First-principles data

Task: estimate the r²SCAN result for Zn3PI3 (space group Pm).
Answer: shortest center-to-vertex distance in the Zn coordination polyhedron 2.295 Å and first-shell Zn bond distance (max.) 2.314 Å